Crystal; Space group; System; Functional; Result
AuIn₂; Fm3̄m, no. 225; Ru atom occupying an In lattice site, doped with 6.25% ruthenium; r²SCAN; density of states N(E) averaged over approximately E_F ± 0.4 eV 0.431 states/eV per atom
HfTaSe3Te; P3m1; -; r²SCAN+D3(BJ); density of states N(E) averaged over approximately E_F ± 0.4 eV 0.354 states/eV per atom
CaNi₂Ga; P6₃/mmc, no. 194; -; revTPSS; density of states N(E) averaged over approximately E_F ± 0.4 eV 0.617 states/eV per atom
HfNiSi₂; P4/nmm, no. 129; Pt atom occupying a Ni lattice site, 1 of 8 replaced; HSE; density of states N(E) averaged over approximately E_F ± 0.4 eV 0.431 states/eV per atom
TiCuAl; I4mm; neutral Cu vacancy, 27-atom cell; SG4; density of states N(E) averaged over approximately E_F ± 0.4 eV 0.766 states/eV per atom
TaIrSi; Pnma, no. 62; Hf atom occupying a Ta lattice site, doped with 25% hafnium; SCAN+rVV10; density of states N(E) averaged over approximately E_F ± 0.4 eV 0.371 states/eV per atom
TaIr₂Cu; P4/mmm, no. 123; neutral Cu vacancy defect, supercell of 32 atoms; r²SCAN; density of states N(E) averaged over approximately E_F ± 0.4 eV 0.274 states/eV per atom
LiZrMn₂Se₆; P3̄m1, no. 164; -; rVV10; "density of states N(E) averaged over approximately E_F ± 0.4 eV 0.504 states/eV per atom; spin polarization P close to the Fermi level 21.92 %; highest spin magnetic moment among all atomic sites 3.454 μB"
NbCoP; P31m, no. 157; -; r²SCAN+rVV10; density of states N(E) averaged over approximately E_F ± 0.4 eV 0.708 states/eV per atom
Mn₅Co₆Si; Immm, no. 71; neutral O in an interstitial position, supercell of 24 atoms; HSE; "density of states N(E) averaged over approximately E_F ± 0.4 eV 0.296 states/eV per atom; spin polarization P close to the Fermi level -7.94 %; total spin magnetic moment of the cell 50.01 μB; highest spin magnetic moment among all atomic sites 3.657 μB"
P-Ti₃AlC; -; As atom occupying an Al lattice site, doped with 25% arsenic; HSE; density of states N(E) averaged over approximately E_F ± 0.4 eV 0.456 states/eV per atom
ScTa₅Nb₁₀C₈; Pm, no. 6; near pair; GGA-PBEsol; density of states N(E) averaged over approximately E_F ± 0.4 eV 0.524 states/eV per atom